Computed values

Formula, Symmetry, System, Theory, Mössbauer quadrupole splitting of gold [mm/s]
Mg2PdAu, No. 225, 197Au Mössbauer spectroscopy, r2SCAN, 0.00
BaCaAuSb, No. 216, 197Au Mössbauer spectroscopy, r2SCAN+rVV10, 0.00
LaAuSn, No. 216, 197Au Mössbauer spectroscopy, r2SCAN, 0.00
LaAuInGa, No. 216, 197Au Mössbauer spectroscopy, r2SCAN, 0.00